Simulation summary

Formula & Symmetry & Theory & Calculated electronic band gap [eV] \\
\hline
Sr3Ti2O6 & I4/mmm & HSE06 & 0.0 \\